Computed values

Formula  Symmetry  Functional  Result  experiment
Y5Al3C4  P4/mbm  r2SCAN meta-GGA  plasma frequency 2.23 eV; rms Fermi velocity 3.03 ×10⁵ m/s; resistivity times mean free path 32.5 ×10⁻¹⁶ Ω m²; lowest plasma frequency 1.93 eV; highest plasma frequency 2.73 eV; resistivity times mean free path along best axis 23.5 ×10⁻¹⁶ Ω m²  -
YCuZn  C2/m  r2SCAN meta-GGA  interband ε2 (0.5 eV) 90; interband ε2 (0.75 eV) 60; interband ε2 (1 eV) 42; interband ε2 (1.25 eV) 31; interband ε2 (1.5 eV) 20; interband ε2 (2 eV) 13  -
Na3Tb2BiS6  C2/m  r2SCAN meta-GGA  field gradient Vzz (Bi) -3.75 ×10²¹ V/m²; field gradient's asymmetry (Bi) 0.20; quadrupole coupling size (Bi) 38.2 MHz; highest NQR line (Bi) 6.35 MHz  -
NaPb2ScO6  R3  r2SCAN meta-GGA  calculated least direct gap with spin-orbit coupling 1.42 eV  -
CuPSe3  C2/m  r2SCAN+rVV10  gap slope with pressure -85.9 meV/GPa; calculated gap slope with log volume 1.88 eV; calculated least direct gap slope with log volume 1.79 eV; log moment slope with log volume 0.77; hydrostatic bulk modulus 21.8 GPa  -
C2H3N  Cmc21  r2SCAN+rVV10  field gradient Vzz (N) -7.52 ×10²¹ V/m²; field gradient's asymmetry (N) 0.00; quadrupole coupling size (N) 3.72 MHz; highest NQR line (N) 2.79 MHz  -
HTB-FeF3  Cmcm  r2SCAN+U  energy of formation -2.62 eV per atom  FeF3 (D0_12, R-3c): formation enthalpy -1041.8 kJ/mol (298 K)
K2Sn3Br8  C2/m  HSE06 hybrid DFT  calculated least direct gap 3.36 eV; calculated band gap with spin-orbit coupling 3.16 eV; calculated least direct gap with spin-orbit coupling 3.30 eV  -
Tl3In(AsO4)2  C2/m  r2SCAN meta-GGA  electrons per atom (filled shells, Tl 6s) 1.8; band centre from the valence band top (filled shells, Tl 6s) -2.99 eV; electrons per atom (filled shells, Tl 6p) 0.6; band centre from the valence band top (filled shells, Tl 6p) -3.17 eV; electrons per atom (filled shells, In 5s) 0.5; band centre from the valence band top (filled shells, In 5s) -6.08 eV  -
Li2ScNpTe4  P2/m  HSE06 hybrid DFT  calculated band gap 0.88 eV  -
SrSnSi3O9  P-6c2  HSE06 hybrid DFT  calculated band gap 5.73 eV  -
Mn2O(PO4)2  Pnma  r2SCAN+U  hole mass (along b) 4.1 m_e; hole mass (along c) 26 m_e  -
La6Co13In  I4/mcm  r2SCAN meta-GGA  bulk modulus 74 GPa  -
VAgAl2  P4/mmm  r2SCAN meta-GGA  resistivity times mean free path along worst axis 40.8 ×10⁻¹⁶ Ω m²  -
La2CuPtO6  P21/c  r2SCAN+U  site moments (Cu) 0.68 μB; site moments (Pt) 0.03 μB  -
C15H18Cl2S2  C2/c  r2SCAN+rVV10  electron density of states mass 5.8 m_e; effective density of conduction states at 300 K 3.5e+20 per cm³; distance to the next conduction band 0.00 eV; hole mass 9.7 m_e; hole density of states mass 10 m_e; effective density of valence states at 300 K 8.4e+20 per cm³  -
Cr2Ni6Rh  Fmmm  r2SCAN meta-GGA  mean Bader basin volume (Cr) 10.0 Å³; mean Bader basin volume (Ni) 11.3 Å³; mean Bader basin volume (Rh) 15.1 Å³  -
PbFe(BO3)2  R-3  r2SCAN+U  permittivity at 633 nm (ε1) 6.1; permittivity at 633 nm (ε2) 6.0  -
Ba2SeF2  I4/mmm  r2SCAN+rVV10  bulk over shear modulus 2.19; longitudinal sound speed 3.81 km/s; transverse sound speed 2.03 km/s; mean sound speed 2.26 km/s; Debye temperature 234 K; minimum lattice thermal conductivity 0.53 W/(m K)  -
Y5Co5Ga  Cmcm  r2SCAN meta-GGA  largest spin moment within a sphere 1.45 μB; best other order less best altermagnet -42 meV per magnetic atom  -
KIO2Cl2  Cmcm  r2SCAN+rVV10 shifted to the HSE06 gap  onset of direct absorption at 1 per μm 4.58 eV; calculated onset above band gap 0.06 eV; onset of direct absorption at 10 per μm 4.59 eV; direct absorption at 589 nm 0.00 per μm; efficiency of an ideal solar cell 0.5 μm thick by direct absorption 0.0 %  -
Cs2TiGe3O9  P63/m  r2SCAN meta-GGA  field gradient Vzz (Cs) 11.2 ×10²¹ V/m²; field gradient's asymmetry (Cs) 0.00; quadrupole coupling size (Cs) 0.931 MHz; highest NQR line (Cs) 0.200 MHz; field gradient Vzz (Ti) -1.36 ×10²¹ V/m²; field gradient's asymmetry (Ti) 0.00  -
LaBi2O4At  P4/mmm  r2SCAN shifted to the HSE06 gap+SOC  refractive index at long wavelengths 2.94; electronic permittivity 8.64; refractive index at 589 nm 2.74; birefringence at long wavelengths 0.520; birefringence at 589 nm 0.035; onset of direct absorption at 1 per μm 0.62 eV  -
Cs6HBr5  C2/m  r2SCAN+rVV10  electron density of states mass 0.69 m_e; effective density of conduction states at 300 K 1.4e+19 per cm³; distance to the next conduction band 0.58 eV; hole mass 41 m_e; hole density of states mass 17 m_e; effective density of valence states at 300 K 1.8e+21 per cm³  -